Calculated properties

With r2SCAN meta-GGA, we obtain for Na2AcNpO6 (P21/c) a hole mass (at 3° from the normal to the bc plane) of 3.1 m_e, a hole mass (at 3° from c) of 3.9 m_e and a hole mass (along b) of 5.5 m_e.